Computed values

r2SCAN predicts that LaPd$_2$Ga (Pnma) has a R(450 nm) of 50 %, a R(550 nm) of 53 %, a R(633 nm) of 54 % and a R(650 nm) of 54 %.
r²SCAN+rVV10 gives Rb$_2$DyYSe$_4$ (P2/m) an electric field gradient V$_{zz}$ at Y of 1.31 ×10²¹ V/m² and an asymmetry parameter η of the Y EFG tensor of 0.03.
r2SCAN gives La3Gd5O12 (I212121) a Gd 4f PDOS per atom integrated over occupied states of 7.1, a Gd 4f-band center vs. VBM (occupied states) of -2.03 eV, an O 2p PDOS per atom integrated over occupied states of 4.8 and an O 2p-band center vs. VBM (occupied states) of -1.41 eV.
r²SCAN + SOC predicts that Sb$_2$O(SO$_4$)(TeO$_3$) (P$\bar{1}$) has a valence-band spin splitting Δ$_v$ of 0.00 meV, a linear spin-splitting coefficient for holes of 0.00 eV Å, a conduction-electron spin splitting of 0.00 meV and a conduction band spin splitting parameter α$_c$ of 0.00 eV Å.
r²SCAN shifted to the HSE06 gap gives BaGa$_4$O$_7$ (C2/c) a n(589 nm) at 23° from the a axis of 1.74, a refractive index n along [010] at λ = 589 nm of 1.75 and an index of refraction at 589 nm for light polarized 37° from the c-axis of 1.76.
r2SCAN gives LaY$_4$Sc (C2/m) a formation energy of 0.1 eV atom⁻¹.
r2SCAN gives Cu$_2$ZrSe$_3$ (C2/m) a second-order elastic constant C$_{44}$ of 18.6 GPa, a second-order elastic constant C$_{55}$ of 24.0 GPa, a second-order elastic constant C$_{66}$ of 21.6 GPa, a second-order elastic constant C$_{15}$ of 16.1 GPa, a second-order elastic constant C$_{25}$ of 8.6 GPa and a second-order elastic constant C$_{35}$ of 8.5 GPa.
r2SCAN gives LaMnNi$_2$ (R$\bar{3}$m) a ρλ along the worst axis of 28.1 ×10⁻¹⁶ Ω m².